Calculated properties

LaPd4Al3 (R-3m) / DFT-r2SCAN / electronic DOS in a window of about ±0.2 eV centered on the Fermi energy: 0.471 states/eV per atom
D019 WIr3 (P63/mmc) / optB88-vdW (remark: doubtful) / electronic DOS in a window of about ±0.2 eV centered on the Fermi energy: 0.562 states/eV per atom
LaYGaAl (F-43m) / OFR2 / electronic DOS in a window of about ±0.2 eV centered on the Fermi energy: 0.404 states/eV per atom / Fermi-surface average of vF: 5.005 10⁵ m/s
LaRuIrB2 (I-4m2), at the lattice parameters of LaRuCoB2 / vdW-DF / electronic DOS in a window of about ±0.2 eV centered on the Fermi energy: 0.444 states/eV per atom
Hf2N (I4_1/amd) / DFT-PBEsol / electronic DOS in a window of about ±0.2 eV centered on the Fermi energy: 0.416 states/eV per atom / direction-averaged ωp: 3.568 eV / intraband plasma energy for polarisation parallel to the c axis: 3.878 eV / direction-averaged resistivity scaling figure of merit (ρ0λ): 17.12 10⁻¹⁶ Ω m² / ρ0λ within the basal plane: 16.81 10⁻¹⁶ Ω m² / c-axis resistivity–mean free path product: 17.76 10⁻¹⁶ Ω m²
SrAl2H2 (P-3m1), at the lattice parameters of SrGa2H2 / DFT-r2SCAN / electronic DOS in a window of about ±0.2 eV centered on the Fermi energy: 0.063 states/eV per atom / direction-averaged ωp: 1.885 eV / free-carrier plasma energy in the ab plane: 2.001 eV / direction-averaged resistivity scaling figure of merit (ρ0λ): 83.97 10⁻¹⁶ Ω m² / ρ0λ within the basal plane: 76.22 10⁻¹⁶ Ω m²
Li2Ga (Cmcm), +2% strain applied along the [010] axis / DFT-PBEsol / electronic DOS in a window of about ±0.2 eV centered on the Fermi energy: 0.243 states/eV per atom / strain energy per atom: 0.887 meV per atom / applied uniaxial stress (σ > 0 for tension): 0.775 GPa
TaAg3Zn2 (P4/mmm) / r2SCAN+SOC / electronic DOS in a window of about ±0.2 eV centered on the Fermi energy: 0.383 states/eV per atom
Ti6LiAs2 (P-62m) / DFT-HSE06 / electronic DOS in a window of about ±0.2 eV centered on the Fermi energy: 0.543 states/eV per atom / Voigt–Reuss–Hill shear modulus: 88.15 GPa / Young's modulus E in the Hill approximation: 217.2 GPa / single-crystal elastic constant C11: 262.6 GPa / single-crystal elastic constant C12: 81.53 GPa / single-crystal elastic constant C13: 86.85 GPa
WCu3 (P63/mmc), on the lattice of WIr3 / vdW-DF2 / electronic DOS in a window of about ±0.2 eV centered on the Fermi energy: 0.825 states/eV per atom
Nb3RuCN2 (Imm2) / DFT (LDA) / electronic DOS in a window of about ±0.2 eV centered on the Fermi energy: 0.538 states/eV per atom
NiZnAl (P4_2/mmc), at the lattice parameters of NiZnGa / AM05 / electronic DOS in a window of about ±0.2 eV centered on the Fermi energy: 0.361 states/eV per atom / maximum site-projected spin moment: 0.000 Bohr magnetons